Computed values

Formula & Symmetry & Case & Functional & Remark & DOS within ~0.2 eV of E$_F$ [states/eV per atom] \\
\hline
ordered W$_{0.5}$Mo$_{0.5}$Si$_2$ & - & slab model of the (010) surface, film thickness ca. 8 Å, Miller indices {001} referred to the underlying tetragonal lattice & PW91 & doubtful & 0.473 \\
Au & - & slab model of the (001) surface, ~12 Å thick, outermost Au replaced by Nb & DFT (r2SCAN) & - & 1.412 \\
TiGeSi & - & (010) film, about 9 Å thick (on the ordered crystal's own axes), with C for the outermost Ge & DFT (PBE) & - & 0.529 \\
rock-salt CTi (001) & Fm$\bar{3}$m, cubic & film 12.9 angstroms in thickness & DFT (PBE) & - & 0.131 \\
CuAl2-type FeZr$_2$ (101) & - & film 8.3 angstroms in thickness & DFT (LDA) & - & 1.276 \\
ordered Mg$_{0.75}$Cd$_{0.25}$ (111) & Pm$\bar{3}$m, cubic & film 12.5 angstroms in thickness & DFT (PBE) & doubtful & 0.449 \\
Pt (110) & - & film 9.7 angstroms in thickness & r2SCAN+rVV10 & - & 1.617 \\
CdFPZn & P$\bar{6}$m2, hexagonal & - & DFT (LDA) & - & 0.095 \\